First-principles data

Ta3W2Mo in P4/mmm, (110) surface, 6.8 Å film
functional: vdW-DF-cx
average DOS within approximately ±0.2 eV of the Fermi level: 0.981 states/eV per atom

WRuB4 in P-6m2
functional: TM
average DOS within approximately ±0.2 eV of the Fermi level: 0.325 states/eV per atom

L12 ZrPt3 in Pm-3m, (111) surface, 9.2 Å film
functional: TASK
remark: doubtful
average DOS within approximately ±0.2 eV of the Fermi level: 0.432 states/eV per atom

SnRh3(10-10) surface in P63/mmc, 14.5 Å film
functional: r2SCAN
remark: doubtful
average DOS within approximately ±0.2 eV of the Fermi level: 0.759 states/eV per atom